DFT results

- NbSnS3Se (Pm): PBEsol+DMFT max. long-lived d moment (PM state) 0.222 μB, max. d-shell μ$_{inst}$ 1.676 μB, effective mass enhancement 1.120
- NiAl$_2$ (Fm-3m, cubic): PBEsol+DMFT max. long-lived d moment (PM state) 0.030 μB, max. d-shell μ$_{inst}$ 0.925 μB, effective mass enhancement 1.059
- TiHf$_5$NiPt (Pmm2, orthorhombic): PBEsol+DMFT max. long-lived d moment (PM state) 0.258 μB, max. d-shell μ$_{inst}$ 1.629 μB, effective mass enhancement 1.078
- TiPtIn (P6$_3$/mmc, hexagonal): PBEsol+DMFT max. long-lived d moment (PM state) 0.276 μB, max. d-shell μ$_{inst}$ 1.648 μB, effective mass enhancement 1.245